Calculated properties

Rh6Si4Ti (space group P-6m2, No. 187) by r2SCAN meta-GGA → E_form -0.85 eV atom⁻¹
B2BeO4 (space group Cc, No. 9), non-spin-polarized by DFT (PBE) → E_form -2.33 eV atom⁻¹
CuF6Pt (space group P-1, No. 2) by r2SCAN meta-GGA → E_form -1.66 eV atom⁻¹
α-O3Rh2 by r2SCAN+rVV10 → E_form -0.93 eV atom⁻¹ [experiment: O3Rh2 (phase not stated): formation enthalpy = -383 kJ/mol (298 K)]